crystal, space group, system, functional, vacuum work function [eV]
Fe3Sn(111) surface, Pm-3m, t_film = 8.6 Å, LDA, 4.55